- hydrogenated amorphous silicon carbon nitride (SiCN:H) with 39 at.% H (model composition Si36N22C28H54), reaction Si-H + HBr → Si-Br + H2 of one molecule with one Si-H bond, mean over 3 typical bonds: r2SCAN on r2SCAN+rVV10 geometries (remark: the same calculation in r2SCAN+rVV10 missed its lab check on reaction energies; the glass is a bond-switching model) net reaction energy (zero at infinitely separated molecule and glass, byproduct evolved as free gas, exothermic negative) -0.58 eV
- amorphous SiO2 surface with an OH density of 4.1 nm⁻², reaction O-[C4H12NSi]* + Ti(NMe2)4 → O-Ti(NMe2)3* + [C4H12NSi]NMe2 (Ti(NMe2)4 = tetrakis(dimethylamido)titanium) at a full inhibitor layer of bis(dimethylamino)dimethylsilane (bound by SiMe2(NMe2)2 + H* → SiC4H12N* + C2H7N; 2.1 per nm²), less one molecule per cell,, 1.45 nm² cell: rev-vdW-DF2//r2SCAN+rVV10 (remark: not checked against measurements; one patch of a glass that a learned potential made; the reference layer relaxed to a lower form; the slab has a lower form) energy of the adsorbed products relative to the separated reactants 0.09 eV, reaction energy including product desorption, relative to the separated reactants -0.15 eV
- the reaction OH* → H* + O* on Si-terminated tetragonal MoSi2(112): RPBE//rev-vdW-DF2 (remark: not checked against measurements) energy of reaction with all species adsorbed separately 0.15 eV
- CHCCHC* → CCHC* + CH* on Rh(111): RPBE//rev-vdW-DF2 (remark: not checked against measurements) energy of reaction with all species adsorbed separately 0.08 eV
- CHCH2CHC* → CCH2CHC* + H* on Ir(211): r2SCAN+rVV10//rev-vdW-DF2 (remark: not checked against measurements) energy of reaction with all species adsorbed separately -0.82 eV
- amorphous Al2O3 surface with an OH density of 7.2 nm⁻², reaction OH* + benzotriazole → C6H4N3* + H2O, 1.11 nm² cell: optB88-vdW//r2SCAN+rVV10 (remark: not checked against measurements; one patch of a glass that a learned potential made; other bonds change too; the slab has a lower form) energy of the adsorbed products relative to the separated reactants -0.97 eV, reaction energy including product desorption, relative to the separated reactants -0.15 eV, gaseous product desorption energy 0.83 eV
- clean molybdenum (110) surface, reaction benzotriazole → C6H4N3* + H* (by C-H scission), 1.12 nm² cell: optB88-vdW//r2SCAN+rVV10 (remark: not checked against measurements) energy of the adsorbed products relative to the separated reactants -3.59 eV
- Hf2Si2O5N2 with an amorphous structure, reaction Hf-O + H2O → Hf-OH + H-O of one molecule with one Hf-O bond, at one 2.21 Å bond picked for a low transition state, with the attacked Hf bonded to 6 O, and the leaving O to 3 Hf at angles of 99° and 137° to the bond: rev-vdW-DF2 on r2SCAN+rVV10 geometries (remark: the same calculation in r2SCAN+rVV10 missed its lab check on reaction energies; a learned potential made the glass; other bonds change too; the search is unsure in glasses with a metal; the attacked bond doesn't fully break) ΔE_r with respect to the isolated gas molecule and the empty glass host (exothermic if < 0) -1.61 eV